Crystal & System & Method & Remark & Result \\
\hline
interstitial O at the asymmetric 22° grain boundary (10 -9 -1 7)/(5 -11 6 7) in hcp Ru & site ranked 70 of 136 from the most stable by a learned potential, 0.84 solute atoms per nm² & LAK + Landauer transport & the same calculation in r2SCAN missed its lab check on pure metals' clean boundaries & ΔRA relative to the clean boundary 0.068 fΩ m²; resistance–area product (RA) 0.732 fΩ m²; mean electron reflectance with the (10 -9 -1 7) grain as the incident side 53.3 %; mean electron reflectance with the (5 -11 6 7) grain as the incident side 54.4 %; conductance per area from the Landauer formula 0.7355 ×10¹⁵ S/m² \\
Zn solutes at the coherent Σ3 (112) twin, tilt axis [1-10], in bcc Mo & substituting for Mo, 8.22 solute atoms per nm² & r²SCAN + Landauer transport & this method missed its lab check on pure metals' clean boundaries; may not be converged & ΔRA relative to the clean boundary 0.398 fΩ m²; resistance–area product (RA) 1.06 fΩ m²; mean reflection coefficient for electrons 55.9 %; conductance per area from the Landauer formula 0.5285 ×10¹⁵ S/m² \\